- a-GaZnO (Ga:Zn = 1:2), O atom (bonded to 3 Ga and 1 Zn; to 2 Ga and 2 Zn without the defect; 3.07 Å from the defect) at interstitial H (charge -1; as H on metal; nearest metals Zn at 1.6 Å, Zn at 1.6 Å, Zn at 2.6 Å, Zn at 2.8 Å and Zn at 3.5 Å): DFT (r2SCAN) (remark: not checked against measurements; a learned potential made the glass; usually not the lowest form at this charge; includes a lasting rearrangement of the glass; without the cell's charged background, about 0.2 eV higher per unit of positive charge; with the core hole its sign may differ) O 1s binding energy shift in the initial-state approximation, relative to the O mean in the pristine film -0.17 eV, initial-state chemical shift of the O 1s XPS binding energy from the same atom's defect-free value -0.17 eV
- the reaction Ti(CH3CH(CH2)CH3)I3* → TiI3* + CH3CH(CH2)CH3* on Al-terminated Al3Ti(110): RPBE//rev-vdW-DF2 (remark: the program warned about an electronic state) transition-state energy relative to the adsorbed reactant 0.30 eV
- HfCp(NMe2)3 adsorbed on hydroxylated wurtzite ZnO(10-10), with 3.0 terminal OH, 3.0 bridging OH and 3.0 H2O per nm², molecularly adsorbed at 0.75 per nm²: rev-vdW-DF2//r2SCAN+rVV10 (remark: not checked against measurements; at best metastable, as a reacted form is lower in r2SCAN+rVV10) adsorption energy (negative if bound) -0.77 eV
- gas-phase reaction ZrCl3(NHEt) → ZrHCl3 + HN=CHMe: r2SCAN-D4//PBE0-D3(BJ) (remark: not checked against measurements; the saddle lies below the separated products) enthalpy of activation at 298 K (one step) 157.9 kJ mol⁻¹
- clean TiN(100) surface, N atom (bonded to N and O, and to Ti of the surface) of intact adsorbed N2O, adsorbed at an areal density of 0.86/nm²: r2SCAN on r2SCAN+rVV10 geometries (remark: at best metastable, as a reacted form is lower) Bader charge on N in the ground state -0.11 e, Bader charge on core-ionised N, counting the hole's positive charge -0.52 e, number of electrons gained by the adsorbate on core-hole formation from Bader analysis, which overestimates the charge transfer 0.91
- Ge, F_{i}-As_{Ge} pair, at the measured lattice, charge 0, atom: F with 4 Ge at 2.02 to 2.52 Å, part of the defect: HSE06 ΔSCF on r2SCAN geometries (remark: such values missed their lab check, which had only other elements; one k-point can split like atoms by about 0.3 eV) F 1s binding energy minus that of interstitial fluorine in charge state -1 1.02 eV
- bare TiSi2(001) in the C54 phase, reaction C4H10O3P* → C4H10O2P* + O* at a full inhibitor layer of butylphosphonic acid (bound by BuPO3H2 → PC4H10O3* + H*; 3.8 per nm²), cell footprint 1.57 nm²: transition-state theory on optB88-vdW//r2SCAN+rVV10 (remark: r2SCAN+rVV10 missed its lab check on layers' densities and losses; a higher saddle may lie on the way; the slab has a lower form) Arrhenius E_a of the forward reaction at 250 °C 1.57 eV, log10 of the forward rate coefficient in s⁻¹ at 250 °C -1.8, lg(r_f / s⁻¹) per site, reverse reaction excluded, T = 250 °C -1.8
- α-quartz SiO2 (space group P3221), P on Si's site, net spin 0 μB at charge +1 and 1 μB at charge 0: DFT (r2SCAN) (remark: one charge is never the lowest (negative U); such values missed their lab check) ΔE_rel at q = +1, initial geometry q = 0 3.62 eV, electron–phonon coupling strength (Huang–Rhys factor) in charge state +1, from the geometry of charge state 0 85, 1D effective phonon energy ħΩ, charge +1, +1/0 CCD 40 meV, 1D effective phonon energy ħΩ, charge 0, +1/0 CCD 42 meV, PL FWHM (0 K, hole capture, initial charge 0) 0.82 eV
- short-circuited MoN/wz-Ga0.67Sc0.33N/MoN heterostructure (N-terminated electrodes, all layers (0001)-oriented), 8 cation planes thick, ordered alloy with zigzag chains of the rarer cation, NiAs-type MoN strained to fit the film, abrupt single-domain model, at the interface that the polarization points away from: r2SCAN+rVV10 (remark: not checked against measurements; an electrode reconstructed) number of film-to-electrode N–N contacts, normalised by interface area 7.0 per nm², shortest N(film)–N(electrode) distance 1.39 Å, mean separation of contacting N atoms, one in the film and one in the electrode 1.39 Å, N_contacts/A for Sc(film)–N(electrode) 3.5 per nm², min. contact length (film Sc to electrode N) 2.15 Å, mean separation of film Sc and electrode N atoms in contact across the interface 2.15 Å
- the reaction Ru(C2H5)* + O* → Ru(CH3CH)* + OH* on Ru(0001): rev-vdW-DF2 (remark: this method missed its lab check) activation energy relative to the separately adsorbed reactants 1.36 eV
- one hydrogen atom at an oxygen vacancy site in amorphous InGaZnO4 with a low density of 4.75 g/cm³, E_F = E_C, with ½O2 and ½H2 as reference states: HISS (remark: a learned potential made the glass; not checked against measurements; some of its traps are shallow in r2SCAN, and may ionise in a larger cell) standard deviation of the site-dependent formation energy for the charge state q = -1 0.55 eV
- Ni2LaSi (space group R-3m), r2SCAN-optimized geometry: LAK + Boltzmann transport with a constant relaxation time (remark: the same calculation in r2SCAN missed its lab check on Hall coefficients for a constant mean free path; so anisotropic that a polycrystal's value can lie far from the mean) ordinary R_H at 295 K (H ∥ a, low-field limit, negative if electron-like) 1.77 ×10⁻¹⁰ m³/C, normal Hall coefficient at 295 K in a weak magnetic field parallel to c (negative for n-type conduction) 3.12 ×10⁻¹⁰ m³/C, direction-averaged ordinary low-field Hall coefficient R_H at 295 K (negative for electrons) 2.22 ×10⁻¹⁰ m³/C
- reaction HCl* + O* → OH* + Cl* on Al/Co-terminated CoAl(110): r2SCAN+rVV10//rev-vdW-DF2 (remark: the same calculation in rev-vdW-DF2 missed its lab check; the slab's lower magnetic state isn't used; the top lies below the separated reactants or products) activation energy relative to the separately adsorbed reactants -0.18 eV
- NH2/H-terminated AlN(10-10), with one NH2 per surface Al and one H per surface N, reaction N-AlMe2* + NH3 → N-AlMe(NH2)* + CH4 (co-reactant's ligand exchange; following N-H* + AlMe3 → N-AlMe2* + CH4; the grafted Al is bonded to one N and one NH2 of the surface), cell cross-section 0.93 nm² parallel to the surface: r2SCAN+rVV10 transition-state interatomic distance of the H–C bond made in the reaction 1.50 Å, transition-state interatomic distance of the Al–N bond made in the reaction 1.93 Å, transition-state interatomic distance of the N–H bond broken in the reaction 1.23 Å, transition-state interatomic distance of the Al–C bond broken in the reaction 2.37 Å, lower bound on the TS imaginary frequency 1192 cm-1
- single water molecule incorporated molecularly or as two hydroxyl groups in amorphous indium gallium zinc oxide (In:Ga:Zn = 3:2:1), at a site beside a void where it rests at charge 0 as two hydroxyls, with O bonded to Zn at 2.08 Å, In at 2.13 Å, In at 2.25 Å, and O bonded to In at 2.13 Å, In at 2.46 Å, Fermi level at the conduction band minimum, against water vapour: HSE06 (relaxed in HSE06) (remark: a learned potential made the glass; not checked against measurements, and a related check on crystals missed; without dispersion; one site in one model) formation energy in charge state 0 -0.27 eV
- sapphire (Al2O3), N_{O} center, zero charge, 1 unpaired e⁻, directional avg.: r2SCAN + T-matrix and Boltzmann transport (remark: this method missed its lab check; leaves out scattering by the defect's spin or reorientation) critical defect concentration for a 10% drop in κ_L at 300 K 4.3e+20 per cm³
- adsorbed HI on Si-terminated Mo3Si(110): r2SCAN+rVV10//rev-vdW-DF2 (remark: the same calculation in rev-vdW-DF2 missed its lab check on binding energies; some starts fell apart, so it may be short-lived) adsorption Gibbs free energy ΔG_ads(T, p) at T = 200 °C and p = 10 Pa, harmonic approximation 0.52 eV, adsorption Gibbs free energy ΔG_ads(T, p) at T = 300 °C and p = 10 Pa, harmonic approximation 0.74 eV, adsorption Gibbs free energy ΔG_ads(T, p) at T = 400 °C and p = 10 Pa, harmonic approximation 0.95 eV
- clean W(110), reaction OctSH → C8H17S* + H* (by C-H scission; OctSH = 1-octanethiol), cell footprint 1.48 nm²: r2SCAN+rVV10 (remark: this method missed its lab check on barriers; crowded by its periodic images) activation barrier relative to the adsorbed state 0.83 eV, TS energy relative to separated reactants -1.77 eV
- bare RuAl(110), O atom (in C4O4W; bonded to C, and to Ru of the surface; O-C 1.19 Å, O-surface Ru 2.29 Å) of reacted W(CO)6 (split into C4O4W (on Al and Ru) and 2 × CO (on Ru)), coverage 1.00 per nm²: PBEsol ΔSCF on r2SCAN+rVV10 geometries (remark: its lab check passed, but had no case like this; other products may be lower) BE(O 1s) relative to the Fermi edge with single-line experimental calibration 531.78 eV
- elementary step SiH2I2* → SiHI2* + H* on the Ni-terminated (100) surface of δ-Ni2Si (axes b < a < c): harmonic transition-state theory on r2SCAN+rVV10//rev-vdW-DF2 (remark: the same calculation in rev-vdW-DF2 missed its lab check on barriers; it probably has a faster way to split) log10 k_b (s⁻¹ per site, unit coverages) at 300 °C 7.8, log10 of the reactive sticking coefficient at 300 °C 0.0
- a-InGaZnO (In:Ga:Zn = 2:1:2), O atom (bonded to 3 Zn at 1.90 to 1.92 Å), quenched, defect-free, sample ID 2: HSE06 on r2SCAN geometries (remark: such values missed their lab check; a learned potential made the glass) ¹⁷O NMR quadrupolar coupling parameter C_Q 3.34 MHz
- TlS (space group R-3m): RPBE (remark: without dispersion, so weakly bound layers or chains may lie too far apart) unit-cell parameter a referred to hexagonal axes 4.117 Å, lattice parameter c (hexagonal setting) 22.449 Å
- CNC(CH2)NC on Co/Si-terminated CoSi(100): rev-vdW-DF2 smallest bond length between C of the adsorbate and Co of the surface 1.76 Å, longest C–N bond in the adsorbed species 1.39 Å, C–C bond length in the adsorbate 1.34 Å, C–H bond length in the adsorbate 1.09 Å
- reaction Zr(N(CH3)2)2* → Zr(N(CH3)2)* + N(CH3)2* on Si-terminated ZrSi2(021) (axes c < a < b): optB88-vdW//rev-vdW-DF2 (remark: this method puts whole depositions too far uphill) reaction energy with each species adsorbed separately -0.41 eV